Q: What does r2SCAN+rVV10 give for an antipolar Pbca ZrO2 (100) slab in vacuum (6 cation layers) (indexed on a 10.1 × 5.3 × 5.1 Å cell, with 2 H2O taken up on each face per 27 Å² cell) (remark: not checked against measurements)?
A: The cation layer 1–2 spacing change vs. bulk (layer 1 at surface, avg. of both sides) is -0.1 %, the cation layer 2–3 spacing change vs. bulk (layer 1 at surface, avg. of both sides) is -0.1 % and the cation layer 3–4 spacing change vs. bulk (layer 1 at surface, avg. of both sides) is 0.1 %.

Q: What does r2SCAN+rVV10 give for a free-standing (100) film of 8 cation layers cut from tetragonal (P42/nmc) HfO2 (indexed on a 3.6 × 3.6 × 5.2 Å cell, at -1.5% biaxial strain, bare) (remark: this method missed its lab check; the film left that phase as it relaxed, and what it became depends on the search)?
A: The cation layer 1–2 spacing change vs. bulk (layer 1 at surface, avg. of both sides) is -33.0 %, the cation layer 2–3 spacing change vs. bulk (layer 1 at surface, avg. of both sides) is 36.5 %, the cation layer 3–4 spacing change vs. bulk (layer 1 at surface, avg. of both sides) is -25.0 % and the cation layer 4–5 spacing change vs. bulk (layer 1 at surface, avg. of both sides) is 30.7 %.